Y4Se3O2 in C2/m, P substituting for Se (6-fold site), 1 in 9; r2SCAN+rVV10+SOC (remark: doubtful: it includes the strain energy of another functional's geometry); substitution energy E_sub -0.16 eV
Hg3S2Se in Cmc21; r2SCAN; atomic volume 27.2 Å³/atom
Sc2Ni in Fd-3m; LDA (remark: doubtful: it includes the strain energy of another functional's geometry); E_f -0.33 eV per atom
tiemannite (mercury selenide), Ir_{Hg}, 1 out of 16; mBEEF (remark: doubtful: the moment doesn't fit the electron count, so bands are partly filled on this k-mesh); total spin moment per cell 1.989 μB; largest atomic spin magnetic moment 0.989 μB